Calculated properties

crystal & space group & case & method & remark & result \\
\hline
gaseous HfCl2(OH)⁺ & - & singlet, cation of: dichloro(hydroxo)hafnium & ωB97X-D3(BJ) & - & stockholder (Hirshfeld) charge on Hf 1.17 e; partial charge per Cl atom (Hirshfeld) -0.06 e; Hirshfeld charge on the OH ligand -0.06 e \\
alpha-quartz SiO2 & P3221 & interstitial Ag, in its lowest form at each charge & r2SCAN & a doubtful state; not checked against measurements & lowest principal value of the force dipole tensor at defect charge q = -1, Fermi level at the top of the valence band (positive when it dilates the crystal) 6.6 eV; intermediate principal component of the defect elastic dipole in charge state -1, Fermi energy at the valence-band maximum, positive for a defect that expands the host 8.5 eV; largest elastic dipole eigenvalue at charge -1, Fermi energy at the valence-band maximum (positive if the lattice expands) 16.9 eV \\